crystal  symmetry  method  crystal density [g/cm^3]  mean NN distance [Å]  a [Å]  lattice constant c [Å]  average of the 4 shortest interatomic distances from the As site [Å]
AsSbOS$_2$  P4/nmm, No. 129  r2SCAN+D3(BJ)  4.932  2.355  3.723  13.45  2.155